{"formula": "BaMoW2Se3", "sg": "#11", "xc": "TPSS", "density of states within about 0.4 eV of the Fermi level [states/eV per atom]": 0.411}
{"formula": "Sr6Ga5N", "sg": "#167", "xc": "BEEF-vdW", "density of states within about 0.4 eV of the Fermi level [states/eV per atom]": 0.425}
{"formula": "Ba2AgAuPb12", "sg": "#139", "xc": "DFT-r2SCAN", "density of states within about 0.4 eV of the Fermi level [states/eV per atom]": 0.372, "energy of mixing from BaAgPb6 and BaAuPb6 in the P4/mmm structure [meV/atom]": -0.720}
{"formula": "TiNb2SiGe5", "sg": "#5", "xc": "optB86b-vdW", "density of states within about 0.4 eV of the Fermi level [states/eV per atom]": 0.324}
{"formula": "famatinite Cu3SbS4", "sg": "I-42m", "xc": "DFT-HSE06", "density of states within about 0.4 eV of the Fermi level [states/eV per atom]": 0.040}
{"formula": "YSi2 (yttrium disilicide)", "sg": "#191", "case": "vanadium dopant on a Si site, sublattice concentration 1/24", "xc": "DFT-r2SCAN", "density of states within about 0.4 eV of the Fermi level [states/eV per atom]": 0.467, "spin polarisation near the Fermi level [%]": -1.36, "net spin moment of the cell [μB]": 2.634, "largest spin moment on one atom [μB]": 2.151}
{"formula": "Y6Lu2O", "sg": "#225", "xc": "MS1", "density of states within about 0.4 eV of the Fermi level [states/eV per atom]": 1.243}
{"formula": "La2ScPt2", "sg": "#127", "xc": "HISS", "density of states within about 0.4 eV of the Fermi level [states/eV per atom]": 0.816}
{"formula": "SrPtAuIn", "sg": "#160", "case": "neutral Pt-on-In antisite defect (PtIn), 32-atom supercell", "xc": "DFT-r2SCAN", "density of states within about 0.4 eV of the Fermi level [states/eV per atom]": 0.370}
{"formula": "Ba3Sc2TaO9", "sg": "#164", "case": "neutral interstitial Ta (Ta_i), 30-atom supercell", "xc": "DFT-r2SCAN", "density of states within about 0.4 eV of the Fermi level [states/eV per atom]": 0.097}
{"formula": "ScTaAu8", "sg": "#83", "xc": "BLYP", "density of states within about 0.4 eV of the Fermi level [states/eV per atom]": 0.458, "energy of mixing from TaAu4 and ScAu4 in the I4/m structure [meV/atom]": -18.39}
{"formula": "W (tungsten)", "case": "substitutional Pb impurity (PbW), sublattice concentration 1/54", "xc": "DFT-PBEsol", "remark": "doubtful", "density of states within about 0.4 eV of the Fermi level [states/eV per atom]": 0.534}
{"formula": "YRhPt", "sg": "#74", "case": "neutral vacant Rh site (VRh), 36-atom supercell", "xc": "BEEF-vdW", "density of states within about 0.4 eV of the Fermi level [states/eV per atom]": 0.752}
{"formula": "Ag3Te", "sg": "#221", "case": "neutral vacant Te site (VTe), 32-atom supercell", "xc": "r2SCAN+SOC", "density of states within about 0.4 eV of the Fermi level [states/eV per atom]": 0.235}
{"formula": "Ti8N4O", "sg": "#115", "case": "neutral vacant Ti site (VTi) (next to 3 N), 26-atom supercell", "xc": "DFT-PBEsol", "density of states within about 0.4 eV of the Fermi level [states/eV per atom]": 0.578}
{"formula": "HfZr2TaSe8", "sg": "#10", "xc": "optB88-vdW", "density of states within about 0.4 eV of the Fermi level [states/eV per atom]": 0.335}
{"formula": "Cr5S8", "sg": "#12", "case": "neutral N at an interstitial site (N_i), 26-atom supercell", "xc": "DFT-HSE06", "remark": "not the ground state; doubtful: the cells may be in different spin or electronic states, so their differences needn't come from the stated change", "density of states within about 0.4 eV of the Fermi level [states/eV per atom]": 0.116, "spin polarisation near the Fermi level [%]": 78.43}
{"formula": "Sc2MnNi2", "sg": "#12", "case": "Pt dopant on a Ni site (PtNi), sublattice concentration 1/12", "xc": "DFT-HSE06", "density of states within about 0.4 eV of the Fermi level [states/eV per atom]": 0.478, "net spin moment of the cell [μB]": 0.023, "largest spin moment on one atom [μB]": 4.055}
{"formula": "CrFe2Al", "sg": "#123", "xc": "DFT-r2SCAN", "remark": "doubtful: the cells may be in different spin or electronic states, so their differences needn't come from the stated change", "density of states within about 0.4 eV of the Fermi level [states/eV per atom]": 0.702, "spin polarisation near the Fermi level [%]": 78.15, "largest spin moment on one atom [μB]": 1.451}
{"formula": "Mg3Pd4Sb", "sg": "#166", "case": "As dopant on a Sb site (AsSb), sublattice concentration 1/4", "xc": "DFT-PBEsol", "density of states within about 0.4 eV of the Fermi level [states/eV per atom]": 0.327}
{"formula": "HfRh6Si4", "sg": "P-6m2", "xc": "DFT-HSE06", "density of states within about 0.4 eV of the Fermi level [states/eV per atom]": 0.272}
{"formula": "orthorhombic dimolybdenum carbide", "case": "Si dopant on a C site (SiC), 12.5% Si-doped", "xc": "DFT-r2SCAN", "density of states within about 0.4 eV of the Fermi level [states/eV per atom]": 0.581}
{"formula": "La2Zn4SnGe3", "sg": "#115", "xc": "r2SCAN+D3(BJ)-ATM+SOC", "density of states within about 0.4 eV of the Fermi level [states/eV per atom]": 0.373}
{"formula": "Ca2YAu3", "sg": "#65", "case": "neutral Y-on-Ca antisite defect (YCa), 24-atom supercell", "xc": "vdW-DF2", "density of states within about 0.4 eV of the Fermi level [states/eV per atom]": 0.619}